Simulation summary

When the (0001) stacking fault (4,1) in SiC (space group #186) (4H polytype, stacking in Zhdanov notation, counted towards the silicon face) is calculated with PBEsol on r2SCAN geometries (remark: not checked against measurements), the fault energy per unit area is 23.0 mJ/m². We ran HSE06 on r2SCAN geometries on the IDB*-type inversion domain boundary on the (10-10) plane of GaN (space group #186) (hole concentration 2×10²⁰ cm⁻³) (remark: not checked against measurements; the cell has little or no gap) and found that its fault energy per unit area is 308 mJ/m². When the I2 stacking fault on (0001) in Ti (space group #194) (2% biaxial tensile strain in the plane) is calculated with r²SCAN (remark: not checked against measurements), the fault energy per unit area is 364 mJ/m². We ran r²SCAN on the (111) CTB in BN (space group #216) (rotation-type twin, normal tensile strain ε⊥ = 3%, enthalpy at the fixed stress of that strain) (remark: not checked against measurements) and found that its fault energy per unit area is 45.7 mJ/m².